SSeSi2Zr2 (space group No. 99) by HSE06 hybrid DFT (remark: doubtful: it includes the strain energy of another functional's geometry) => ΔH_mix relative to ZrSiS (P4/nmm) and ZrSiSe (P4/nmm) 10.10 meV/atom